Computed values

According to RPBE, diffusion of the Si self-interstitial along the coincidence interface of tetragonal MoSi2(110) with N-terminated WC-type TaN(0001) (commensurate 4:9 interface supercell, rotated 0.1°, TaN strained 2.8%/2.5%) (remark: the same calculation in r2SCAN missed its lab check; an idealized interface) has a segregation energy relative to the same defect in bulk MoSi2 (negative = favourable) of -5.43 eV.
At the RPBE level, diffusion of the Mo self-interstitial along the (103)[010] symmetric tilt grain boundary in C11b MoSi2 (remark: not checked against measurements) shows a segregation energy relative to the same defect in bulk MoSi2 (negative = favourable) of -2.12 eV.